Compound & Space group & Case & Functional & Remark & Surface formation energy [J/m²] \\
\hline
CuAl(11$\bar{2}$0) surface & R$\bar{3}$m & 5.5 Å thin film & r2SCAN & - & 1.30 \\
Lu2Al2GeSi & Imm2 & (100) surface plane, 5.9 Å slab & MACE-MPA-0 (machine-learned potential) & doubtful: the cell's symmetry or starting geometry may have kept it from a lower structure & 0.94 \\
MgCO$_{3}$(110) surface & Pnma & 9.4 Å thin film & SevenNet-0 (machine-learned potential) & - & 0.61 \\
CdSnAs$_{2}$(11$\bar{2}$0) surface & R$\bar{3}$m & 6.0 Å thin film & PBEsol & - & 0.72 \\